DFT results

Crystal	System	Functional	Remark	Result
amorphous Ga2O3	Ga atom (bonded to 5 O; 3.81 Å from the defect) at an O vacancy (charge +2; the missing O was bonded to 3 Ga; nearest metals Ga at 2.6 Å, Ga at 2.8 Å, Ga at 2.8 Å, Ga at 3.0 Å and Ga at 3.2 Å)	HSE06 on r2SCAN geometries	such values missed their lab check; a learned potential made the glass; the sign means little, as η is near 1	⁷¹Ga quadrupole coupling constant (C_Q) 11.6 MHz
a-InGaZnO4 model prepared by cooling at 3 K/ps	Ga atom (bonded to 5 O; 3.07 Å from the defect) at interstitial H (charge +1; as a hydroxyl; nearest metals Zn at 2.4 Å, In at 2.7 Å, Zn at 2.9 Å, Ga at 3.0 Å and Zn at 3.0 Å)	HSE06 on r2SCAN geometries	such values missed their lab check; a learned potential made the glass; includes a lasting rearrangement of the glass	⁷¹Ga quadrupole coupling constant (C_Q) -6.1 MHz
amorphous oxide with a metal composition of In:Ga:Zn = 1:2:1	Ga atom (bonded to 4 O; 2.84 Å from the defect) at interstitial H (charge -1; as a hydroxyl; nearest metals Ga at 2.3 Å, Zn at 2.3 Å, In at 2.6 Å, Ga at 2.8 Å and Ga at 3.0 Å)	DFT-r2SCAN	such values missed their lab check; a learned potential made the glass; it may ionize in a larger cell; metals trap two of the electrons, and in HSE06 such forms are almost never as stable as charge +1	⁷¹Ga quadrupole coupling constant (C_Q) -18.0 MHz; EFG tensor asymmetry 0.46